DFT results

1. AuNbI6 (R-3): r²SCAN E_f -0.34 eV/atom
2. Eu3Pt2 (#148): r²SCAN E_f -0.95 eV/atom
3. AgCuF5 (#2): r²SCAN E_f -1.44 eV/atom
4. Pt4Sn3Bi2 (P63/mmc): r²SCAN E_f -0.45 eV/atom
5. CsMnO2 (#122): r²SCAN E_f -1.85 eV/atom
6. Ca3La2Ge3 (Cmcm): r²SCAN E_f -0.81 eV/atom
7. EuB2O3F2 (#150): r²SCAN E_f -3.09 eV/atom
8. Rb2LiLaBi2 (#115): r²SCAN E_f -0.79 eV/atom
9. TlRuBrF5 (P21/m): r2SCAN+rVV10 E_f -1.80 eV/atom
10. SnBr2 (#136): r2SCAN+rVV10 E_f -0.77 eV/atom [observed: SnBr2 (Pnma): formation enthalpy = -63.6 kcal/mol, or -0.919 eV/atom (single crystal, 298 K)]
11. HgWSe2 (#187): r2SCAN+rVV10 E_f -0.43 eV/atom
12. K2CuNiCl6 (#14): HSE06+D3 E_f -1.50 eV/atom
13. KCuCo2Se3 (Fmmm): r²SCAN E_f -0.52 eV/atom
14. NaCaGa4As4 (#164): r²SCAN E_f -0.60 eV/atom
15. spinel CdCr2Se4 (#227): r²SCAN E_f -0.84 eV/atom
16. MnNiGa (#189): r²SCAN E_f -0.28 eV/atom